[rev-vdW-DF2] bond scission of adsorbed CH2CHCHCH that gives CHCHCHCH* and H* on ruthenium (0001): stretched C-H bond length in the TS geometry (bond breaking) = 1.46 angstrom, imaginary frequency of the transition state (magnitude, rigid slab) = 765 cm⁻¹, q_ads(TS), net Bader charge = -0.74 e, ZPE difference between transition state and initial state = -0.16 eV
[rev-vdW-DF2] the reaction cyclo[CCCH2CHCHCHCH2CH]* → cyclo[CCCH2CHCHCCH2CH]* + H* on Rh(111): stretched C-H bond length in the TS geometry (bond breaking) = 1.52 angstrom, imaginary frequency of the transition state (magnitude, rigid slab) = 793 cm⁻¹, q_ads(TS), net Bader charge = -0.50 e, ZPE difference between transition state and initial state = -0.17 eV
[rev-vdW-DF2] reaction Mo(PhEt)2* → Mo(cyclo[C(CHCH3)CHCHCHCHCH])(PhEt)* + H* on Mo(110) precovered with 4.6 NH per nm², 1.75 nm² cell, PhEt: ethylbenzene: stretched C-H bond length in the TS geometry (bond breaking) = 1.45 angstrom, imaginary frequency of the transition state (magnitude, rigid slab) = 875 cm⁻¹, q_ads(TS), net Bader charge = -0.99 e, ZPE difference between transition state and initial state = -0.15 eV
[rev-vdW-DF2] bond scission of adsorbed CH3CH2NHCH3 that gives CH3CHNHCH3* and H* on iridium (111): stretched C-H bond length in the TS geometry (bond breaking) = 1.45 angstrom, imaginary frequency of the transition state (magnitude, rigid slab) = 772 cm⁻¹, q_ads(TS), net Bader charge = 0.22 e, ZPE difference between transition state and initial state = -0.15 eV